Task: estimate the DFT-HSE06 result for VLaSrO4 (Fmm2) (remark: doubtful: it includes the strain energy of another functional's geometry).
Answer: energy relative to the Cmmm structure 4.32 meV/atom

Task: estimate the PET-OMat-S (machine-learned potential) result for PbAuSb (F-43m).
Answer: longitudinal speed of sound in a polycrystal 2.502 km/s, transverse speed of sound in a polycrystal 0.828 km/s and elastic Debye temperature 92.28 K

Task: estimate the DFT-HSE06 result for TlLi2AsS4 (I-42m) (biaxially strained by +1% in the (100) plane).
Answer: volume 23 Å³/atom

Task: estimate the DFT-HSE06 result for Al2Cd2MgCa (P-3m1).
Answer: density of states within about 0.2 eV of the Fermi level 0.295 states/eV per atom

Task: estimate the DFT-HSE06 result for SnTiSe4 (P-42c) (remark: doubtful).
Answer: theoretical smallest direct gap 1.078 eV

Q: What does r2SCAN+rVV10 give for NiSb4Te7 (P-3m1) (at 6 GPa)?
A: The change in volume is -11.23 %.

Task: estimate the DFT-r2SCAN result for ScAl3O6 (R-3).
Answer: energy of formation -3.3 eV/atom

Task: estimate the DFT (LDA) result for Au2TlPO4 (I-42m) (lattice parameters set to KAu2PO4 values).
Answer: theoretical smallest direct gap 0.733 eV

Task: estimate the DFT-HSE06 result for NiCoTa (Cmcm) (remark: without LO-TO splitting).
Answer: top optical phonon 328 cm-1

Q: What does DFT-r2SCAN give for InB5N3P3 (Cm)?
A: The density of states within about 0.4 eV of the Fermi level is 0.078 states/eV per atom.

Task: estimate the r2SCAN-L result for Nb3W (Immm).
Answer: density of states within about 0.2 eV of the Fermi level 1.076 states/eV per atom and mean Fermi velocity 4.716 10⁵ m/s

Task: estimate the PET-OMat-S (machine-learned potential) result for Sc2TiZnN (P4/mmm) (-1.5% uniaxial strain along [001]).
Answer: energy relative to the unstrained cell 2.634 meV/atom and uniaxial stress, positive in tension -3.474 GPa

Q: What does DFT-HSE06 give for PbGe4S2Te3 (Cm) (remark: doubtful)?
A: The theoretical band gap is 0.5 eV.

Q: What does DFT-r2SCAN give for GaZnTiMg (Pmmm)?
A: The theoretical band gap is 0.0 eV.

Task: estimate the DFT-r2SCAN result for Y5P4Sb (R-3m).
Answer: density of states within about 0.2 eV of the Fermi level 0.136 states/eV per atom

Q: What does M06-HF give for Cu2AlGaSSe3 (P1)?
A: The theoretical smallest direct gap is 7.587 eV.

Task: estimate the DFT-PBEsol result for Mn2NiAl2B2 (Cmmm).
Answer: lattice constant a 2.834 Å, lattice constant b 17.07 Å, lattice constant c 2.805 Å, density 5.976 g/cm³ and mean distance to the nearest neighbour 2.107 Å

Q: What does DFT-r2SCAN give for CuCsBr3 (P63/mmc)?
A: The net moment is 0.2 μB/atom.

Task: estimate the MACE-MPA-0 (machine-learned potential) result for PtV2Ge4 (R-3m) (remark: without LO-TO splitting).
Answer: top optical phonon 239 cm-1

Q: What does rVV10 give for TiSn3SSe7 (P3m1)?
A: The volume is 26 Å³/atom.

Task: estimate the DFT-PBEsol result for SbSO (I4/mmm) (on the lattice of BiSO).
Answer: theoretical band gap 0.0 eV

Task: estimate the DFT-HSE06 result for MgGeF6 (P-31c) (lattice parameters set to MgTiF6 values).
Answer: theoretical smallest direct gap 8.264 eV and median energy of the optical transitions 17.66 eV

Q: What does PBEsol+DMFT give for Rb3RhO4 (I4/mmm)?
A: The largest instantaneous moment of a d shell is 1.442 μB.

Task: estimate the DFT-r2SCAN result for AuGaSe2 (P42/m).
Answer: median energy of the optical transitions 5.814 eV

Task: estimate the DFT-r2SCAN result for Zn4Cd4Se7Te (P3m1) ([11-20], [0001] shear strain component = +2.25%).
Answer: energy relative to the unstrained cell 0.637 meV/atom and shear stress 0.343 GPa

Task: estimate the optPBE-vdW result for Co8InSiAl6 (Fmmm).
Answer: net moment 0.1 μB/atom

Task: estimate the SCAN result for InAlMn2N (P4/mmm).
Answer: density of states within about 0.2 eV of the Fermi level 0.431 states/eV per atom, spin polarisation near the Fermi level -48.78 % and largest spin moment on one atom 3.693 μB

Task: estimate the GFN1-xTB (tight binding) result for Si5Ge4Sn (Imm2) (remark: without LO-TO splitting).
Answer: top optical phonon 466 cm-1

Task: estimate the AM05 result for TaNiCo2 (P4/mmm) (remark: doubtful: it includes the strain energy of another functional's geometry).
Answer: energy of formation -0.3 eV/atom

Task: estimate the DFT-HSE06 result for HfNbSe2Te2 (C2/m) (+1% biaxial strain in the (100) plane).
Answer: density of states within about 0.2 eV of the Fermi level 0.313 states/eV per atom

Q: What does DFT-PBEsol give for Pb2Al2KCs (P4mm)?
A: The volume is 34 Å³/atom.

Q: What does r2SCAN+D4 give for Zn3MgS4 (P3m1)?
A: The mean electron mass is 0.21 m_e.